## BaPPd [P6̄m2]
r²SCAN results
resistivity ρ at 300 K: 30 uOhm cm

## AlCu₂Hf [P6₃/mmc], in the unit cell of TiCu₂Al
GGA-PBEsol results
resistivity ρ at 300 K: 18 uOhm cm

## Ta₂V [P3̄m1]
r²SCAN results
resistivity ρ at 300 K: 30 uOhm cm

## Mo₂Ti₂Zr [R3̄m]
GGA-PBEsol results
resistivity ρ at 300 K: 55 uOhm cm

## AlHf₄N₂Te [P6̄m2]
r²SCAN results
resistivity ρ at 300 K: 36 uOhm cm

## TaAg [P4/mmm]
r²SCAN results
resistivity ρ at 300 K: 16 uOhm cm

## CoGe₂HfSi₂ [R3m]
r²SCAN results
resistivity ρ at 300 K: 19 uOhm cm

## LaPtSi₂ [R3̄m]
GGA-PBEsol results
resistivity ρ at 300 K: 22 uOhm cm

## Ta4AlC2As [P-6m2]
GGA-PBEsol results
resistivity ρ at 300 K: 19 uOhm cm

## BaZn [Cmcm]
r²SCAN results
resistivity ρ at 300 K: 100 uOhm cm

## NbZrTa2N4 [Pmm2]
GGA-PBEsol results
resistivity ρ at 300 K: 23 uOhm cm

## ZnZr6Sn [P-6m2]
GGA-PBEsol results
remark: doubtful
resistivity ρ at 300 K: 77 uOhm cm

## AuCu₃ [Pmmm]
r²SCAN results
resistivity ρ at 300 K: 3 uOhm cm
lab value: AuCu3 (ordered L1_2, Pm-3m): resistivity = 2.9 μΩ cm (298 K, phonon part only, residual resistivity subtracted)

## AuPd₃ [Pmm2]
r²SCAN results
resistivity ρ at 300 K: 20 uOhm cm

## VZrCN [R-3m], on the lattice of VTiCN
GGA-PBEsol results
resistivity ρ at 300 K: 53 uOhm cm

## Ag₄HfSc [P4/mmm]
r²SCAN results
resistivity ρ at 300 K: 35 uOhm cm

## B₄TaZr [P6/mmm], 2/2 SL
GGA-PBEsol results
resistivity ρ at 300 K: 9 uOhm cm

## MgOSc₃ [Pm3̄m], in the unit cell of Sc₃ZnO
GGA-PBEsol results
resistivity ρ at 300 K: 20 uOhm cm

## BaMg₂PtSi [I4mm]
GGA-PBEsol results
resistivity ρ at 300 K: 23 uOhm cm

## AsP₂Ta₃ [P6̄m2]
GGA-PBEsol results
remark: doubtful
resistivity ρ at 300 K: 21 uOhm cm

## GaTaZr [Imma]
r²SCAN results
resistivity ρ at 300 K: 54 uOhm cm

## AgInMgPt [F4̄3m], in the unit cell of MgPtCuIn
GGA-PBEsol results
remark: doubtful: two programs disagree under PBEsol
resistivity ρ at 300 K: 6 uOhm cm

## AuNiSn₄ [P4/mmm]
GGA-PBEsol results
resistivity ρ at 300 K: 14 uOhm cm

## NiRh₂Sc [P4/mmm]
GGA-PBEsol results
resistivity ρ at 300 K: 17 uOhm cm

## NbRu₆Ti [P4/mmm]
r²SCAN results
resistivity ρ at 300 K: 24 uOhm cm

## CuNi₂Zn₄ [I4/mmm]
r²SCAN results
resistivity ρ at 300 K: 10 uOhm cm

## Ca₂PRh₃ [R3̄m]
GGA-PBEsol results
resistivity ρ at 300 K: 35 uOhm cm

## AgCu₂GaS₄ [I4̄2m]
r²SCAN results
resistivity ρ at 300 K: 46 uOhm cm

## MgRhZn [Imma]
GGA-PBEsol results
resistivity ρ at 300 K: 10 uOhm cm

## AgCuMg₄ [P4/mmm]
GGA-PBEsol results
resistivity ρ at 300 K: 5 uOhm cm

## Al₃Zn [I4/mmm]
GGA-PBEsol results
resistivity ρ at 300 K: 4 uOhm cm

## Al₂CuPt [Cmme]
r²SCAN results
resistivity ρ at 300 K: 12 uOhm cm